AgSnF6 [P-1]
functional: GW (G₀W₀@r2SCAN)
calculated energy gap: 3.80 eV

orthorhombic Np$_2$OCl$_8$ [Immm, orthorhombic]
functional: HSE06 hybrid DFT
calculated energy gap: 2.81 eV